With r²SCAN, we obtain for FeNiGe (Pnma) a density of 8.37 g/cm³, a cohesive energy of 4.51 eV/atom and a states at Fermi level of 0.236 per eV per atom.
With r2SCAN+rVV10, we obtain for Cs2KLiBr4 (P42/mcm) a volume of 36.9 Å³/atom.
With GGA-PBEsol, we obtain for scheelite lutetium lithium fluoride a density of 6.24 g/cm³. Measurements on LiLuF4 (I41/a) find a density of 6.15 g/cm³.
Calculations on CsHgBrCl2 (P4/mbm) with r2SCAN+rVV10 yield a density of 5.05 g/cm³, an energy above competing phases of 9 meV/atom and a cohesive energy of 2.51 eV/atom.
Calculations on Tl4HfS4 (I-4) with GGA-PBE yield a formation energy of -0.74 eV/atom.
With a test of r2SCAN+U's magnetic order (no splitting calculated), we obtain for K4MgCr2F11 (Pmma) a mean altermagnetic splitting in HSE06 of 0.000 eV.
Calculations on hexagonal FeGe (P6/mmm) with GGA-PBE yield a density of 7.42 g/cm³, an energy above competing phases of -2 meV/atom, a cohesive energy of 4.45 eV/atom and a states at Fermi level of 0.75 per eV per atom.
With r2SCAN+rVV10, we obtain for BaMg2V2O8 (R-3) a density of 4.23 g/cm³ and a cohesive energy of 5.96 eV/atom.